Simulation summary

Zr2Fe2Sn (P4/mbm); DFT (r2SCAN); modulus of elasticity in shear: 60 GPa; Young modulus: 153 GPa
ZnRe₃Zr₂ (R3̄m); DFT (r2SCAN); computed E_gap: 0.00 eV
CuAg₂PO₄ (P1̄); r2SCAN+rVV10; density ρ: 6.23 g cm⁻³; energy above the lowest-energy combination of other phases: 63 meV atom⁻¹; E_coh: 4.46 eV atom⁻¹
Mn₃BaSe₄ (P3₁21); DFT (r2SCAN) (remark: the magnetic order is undecided); magnetic moment: 0.21 Bohr magnetons per atom